When P substituting for Se (4-fold site) in PbCd3Se2Te2 (Cm) (1 in 8) is calculated with GGA-PBEsol (remark: doubtful), the net spin moment of the cell is 0.333 μB and the largest spin moment on one atom is 0.063 μB.

We ran r²SCAN on a neutral Hg vacancy (next to 1 S and 3 Se) in Hg4SSe3 (Pmm2) (32-atom cell, from the pure elements) (remark: doubtful) and found that its defect formation energy is 2.0 eV.

We ran HSE on Li substituting for Pd (next to 7 Mg, 6 Pd and 1 Sn) in Mg5Pd6Sn (P2/m) (1 in 12) (remark: doubtful: it includes the strain energy of another functional's geometry) and found that its substitution energy is 1.2 eV.

We ran r²SCAN+SOC on a gallium atom occupying a silicon lattice site (next to 3 Ni and 6 Ti) in TiNiSi (No. 189) (1 out of 9) and found that its density of states within about 0.4 eV of the Fermi level is 0.625 states/eV per atom.